DFT results

crystal	space group	system	functional	four-phonon contribution to the total scattering rate of heat-carrying phonons at 600 K (BTE, r2SCAN+U) [%]	phonon mean free path at 50% cumulative lattice thermal conductivity at 600 K (BTE, r2SCAN+U) [nm]
Ni2Ge3O8	R-3m	temperature: 600	r2SCAN+U	5.6	25.2